Nb7Rh6 [R-3m, no. 166] was studied in PBEsol (remark: without LO-TO splitting), where its highest optical phonon frequency at Γ equals 316 cm-1.
SrSbO3 [C2/m, no. 12] was studied in r2SCAN, where its me* equals 0.34 m_0.
Within LDA, ordered MoS1.5Te0.5 [C2/m, no. 12] (remark: doubtful) is found to have a me* of 0.85 m_0.
Within r2SCAN-L, BN [Fmm2] is found to have a calculated electronic band gap of 3.62 eV. When BN (phase not stated) is measured, the band gap is 6.0 eV.